Computed values

formula & space group & case & theory & largest lasting moment of a d shell in the paramagnet [μB] & largest instantaneous moment of a d shell [μB] \\
\hline
Ba2Nb5O9 & P4/mmm, #123 & Rb_{Ba}, 1 in 4 & PBEsol+DMFT & 0.141 & 1.547 \\